DFT results

Calculations on a sheet of MgSbSe3 in R-3 (3 layers) with DFT-HSE06 yield an E_vac − E_CBM of 4.7 eV.
With DFT-r2SCAN, we obtain for a free-standing 2D crystal of ordered Al0.5Ga0.5Te0.5Se0.5 (remark: doubtful) an E_vac − E_CBM of 3.4 eV.